Simulation summary

the sixth transition state in the aqueous cleavage of the Si-N bond of Si(NH2)2(OH)-NHSiH3 (a cluster model of silicon nitride) by HF, 2 further explicit waters, etchant at 1 mol/L, associative path; at this point: H transfer by ωB97M-V/SMD//B3LYP-D4 => Si-N Wiberg bond order (bond to the leaving group) 0.42, central Si atomic charge (IAO) 1.81 e, intrinsic atomic orbital (IAO) charge of the departing nitrogen -0.94 e
fifth transition state in the aqueous cleavage of the Si-N bond of Si(NH2)3-NHBH2 (a cluster model of SiBN) by water (helped by H3PO4), 3 further explicit waters, etchant at 1 mol/L, associative path; at this point: H transfer by ωB97M-V/SMD//B3LYP-D4 => Si-N Wiberg bond order (bond to the leaving group) 0.48, central Si atomic charge (IAO) 1.74 e, intrinsic atomic orbital (IAO) charge of the departing nitrogen -0.88 e